Computed values

AgHS in Aem2, orthorhombic, +1.5% biaxial strain parallel to (100) by r²SCAN+D3(BJ) → strain energy per atom 0.223 meV atom⁻¹, average in-plane normal stress (+ tensile, − compressive) 0.135 GPa
K2Na2GeO4 in C2/m by SevenNet-l3i5+D3(BJ) (machine-learned potential) → formation energy from the elements -1.5 eV per atom
MgTaCo2 in P4/mmm, tetragonal by DFT-HSE06 → theoretical E_gap 0.0 eV
CdHg2ZnTeS3 in Amm2, orthorhombic, +2.25% shear deformation between [010] and [001] by GAM → frequency of the lowest Γ-point optical mode (negative values denote imaginary frequencies) 21.01 1/cm
GaAlAsSb in P3m1, trigonal by DFT-PBEsol → Debye temperature from elastic wave velocities 301.7 K
LaIr2B2N in I4/mmm by DFT-PBEsol → elastic constant C33 358.6 GPa, elastic constant C44 90.42 GPa, Voigt-Reuss-Hill Poisson ratio ν_VRH 0.322, polycrystalline longitudinal sound velocity 5.540 km s⁻¹, S-wave velocity of the polycrystalline material 2.837 km s⁻¹, Debye temperature from elastic wave velocities 406.9 K
Li2TiF6 in P-31m, trigonal by DFT-PBEsol → bulk modulus 64 GPa
PbSn4SeTe4 in I4mm, tetragonal by HISS → average volume per atom 32 Å^3/atom
ZrTiPt in Imma, orthorhombic by PBEsol+DMFT → maximum long-time d-shell magnetic moment in the paramagnetic phase 0.155 μ_B, instantaneous d-shell moment (maximum over sites) 1.617 μ_B, quasiparticle mass enhancement 1.091
V2W in C2/m, monoclinic by DFT-PBEsol → bulk modulus 235 GPa
CaNiSn in P4/nmm by DFT-HSE06 → formation energy from the elements -0.5 eV per atom
LiNbRhGa in F-43m, cubic by DFT-r2SCAN → conduction-band effective mass 0.29 m_e
TaRh2Al in P4/mmm, tetragonal by DFT-PBEsol (remark: without LO-TO splitting) → maximum zone-center phonon frequency (no LO-TO splitting) 339 1/cm
CaNi4AsP2 in P4/mmm, tetragonal by PET-OMat-S (machine-learned potential) → formation energy from the elements -0.6 eV per atom
ordered K2Te0.5Se0.5 in P4/mmm, tetragonal, in the Rb4TeSe lattice by DFT-HSE06 (remark: without LO-TO splitting) → maximum zone-center phonon frequency (no LO-TO splitting) 128 1/cm
Cd4Te3Se in P-43m by DFT-r2SCAN → highest Γ-point phonon frequency of the simulation cell 162.5 1/cm, alloy formation enthalpy from the F-43m parent compounds CdTe and CdSe 10.70 meV atom⁻¹
Cd3Zn3S2Te4 in Cm, monoclinic, +1% biaxial strain parallel to (001) by DFT-PBEsol (remark: doubtful: the gap is so narrow that the bands may be crossed or inverted) → theoretical minimum direct energy gap 0.144 eV
CaZnAuAl in Cmc21 by optB88-vdW → density of electronic states g(E) within roughly 0.2 eV on either side of the Fermi level 0.405 states/eV per atom
LaIrSb in P6_3/mmc, hexagonal by DFT-PBEsol (remark: without LO-TO splitting) → maximum zone-center phonon frequency (no LO-TO splitting) 202 1/cm
Ti5Ga in Cmmm, orthorhombic by DFT-PBEsol → Debye temperature from elastic wave velocities 394.8 K
Ti3Cu in Pm-3n, cubic by DFT (LDA) → Voigt-Reuss-Hill Poisson ratio ν_VRH 0.319, polycrystalline longitudinal sound velocity 6.124 km s⁻¹, S-wave velocity of the polycrystalline material 3.159 km s⁻¹, Debye temperature from elastic wave velocities 432.4 K
MgAgZn2 in I-4m2, tetragonal by DFT-PBEsol → frequency of the lowest Γ-point optical mode (negative values denote imaginary frequencies) 105.0 1/cm, phonon contribution to the basal-plane electrical resistivity at 300 K 6.701 micro-ohm cm, ρph(300 K) along c 9.308 micro-ohm cm, electron-phonon interaction constant lambda 0.344, mean free path of electrons at 300 K 15.58 nm
Ta4Cr3 in P6/mmm, hexagonal, uniaxial strain ε = +1.2% along [0001] by DFT-r2SCAN (remark: without LO-TO splitting) → maximum zone-center phonon frequency (no LO-TO splitting) 306 1/cm
CdAl4P4Te in R3m by MACE-MPA-0 (machine-learned potential) → elastic constant C44 18.80 GPa, Voigt-Reuss-Hill Poisson ratio ν_VRH 0.345, polycrystalline longitudinal sound velocity 5.838 km s⁻¹, S-wave velocity of the polycrystalline material 2.840 km s⁻¹, Debye temperature from elastic wave velocities 333.9 K
NbVS3Te in P3m1, trigonal by HSE06+D3(BJ) → average volume per atom 19 Å^3/atom
RuPdP in F-43m, cubic by DFT-HSE06 → frequency of the lowest Γ-point optical mode (negative values denote imaginary frequencies) 251.4 1/cm
Cu2VTe2S2 in Cmm2, orthorhombic by r²SCAN+D3(BJ) → density of electronic states g(E) within roughly 0.4 eV on either side of the Fermi level 0.478 states/eV per atom, highest Γ-point phonon frequency of the simulation cell 489.7 1/cm, alloy formation enthalpy from the P-42m parent compounds Cu2VS4 and Cu2VTe4 -24.63 meV atom⁻¹
Ga2Al2N3As in P3m1, trigonal, at 5 GPa by DFT-HSE06 → frequency of the lowest Γ-point optical mode (negative values denote imaginary frequencies) 51.49 1/cm
Pd2AuSn2 in P3m1, trigonal by DFT-r2SCAN → cell parameter a 4.469 Å, unit cell dimension c 5.647 Å, calculated density 11.01 g/cm3, nearest-neighbor distance averaged over all atoms 2.703 Å
KNaIn2Br4 in P2/m, monoclinic by DD-PBE0 → theoretical E_gap 3.9 eV
ordered Sn0.25Si0.75 in Cm, monoclinic, (001) biaxial strain, ε∥ = +3%, ε⊥ = 0 by GFN1-xTB (tight binding) → strain energy per atom 22.30 meV atom⁻¹, average in-plane normal stress (+ tensile, − compressive) 4.574 GPa
LiNb3O8 in Cm, monoclinic by DFT-r2SCAN → cell parameter a 12.98 Å, unit-cell parameter b 3.835 Å, unit cell dimension c 6.748 Å, calculated density 4.297 g/cm3, nearest-neighbor distance averaged over all atoms 1.876 Å, lattice angle β of the conventional cell 107.8 °